{"formula": "diamond-cubic germanium", "sg": "Fd3̄m, #227", "case": "substitutional Ti (TiGe), using measured cell parameters, net charge 0", "xc": "DFT-r2SCAN", "remark": "such values missed their lab check; one k-point can split like atoms by about 0.3 eV", "initial-state Ge 2p binding-energy shift from the perfect crystal (mean over 4 atoms 2.5 Å from the defect's centre) [eV]": -0.58, "initial-state Ge 2p binding-energy shift from the perfect crystal (mean over 11 atoms 4.0 Å from the defect's centre) [eV]": 0.01}
{"formula": "tetragonal germanium dioxide", "case": "Ge vacancy complexed with an interstitial H atom (V_Ge–Hᵢ), defect charge of -3", "xc": "DFT-r2SCAN", "remark": "such values missed their lab check", "initial-state Ge 2p binding-energy shift from the perfect crystal (one atom 3.3 Å from the defect's centre) [eV]": -1.09, "initial-state Ge 2p binding-energy shift from the perfect crystal (one atom 3.7 Å from the defect's centre) [eV]": -1.11, "initial-state Ge 2p binding-energy shift from the perfect crystal (one atom 3.9 Å from the defect's centre) [eV]": -1.17}
{"formula": "zinc-blende Si₀.₅Ge₀.₅", "case": "interstitial F atom complexed with an interstitial O atom (Fᵢ–Oᵢ), chemically ordered alloy, defect charge -1", "xc": "DFT-r2SCAN", "remark": "such values missed their lab check; one k-point can split like atoms by about 0.3 eV", "initial-state Ge 2p binding-energy shift from the perfect crystal (one atom 2.0 Å from the defect's centre) [eV]": -0.40, "initial-state Ge 2p binding-energy shift from the perfect crystal (mean over 2 atoms 2.9 Å from the defect's centre) [eV]": -0.66, "initial-state Ge 2p binding-energy shift from the perfect crystal (one atom 3.3 Å from the defect's centre) [eV]": -0.80, "initial-state Ge 2p binding-energy shift from the perfect crystal (mean over 2 atoms 3.7 Å from the defect's centre) [eV]": -0.23, "initial-state Ge 2p binding-energy shift from the perfect crystal (one atom 4.4 Å from the defect's centre) [eV]": -0.23}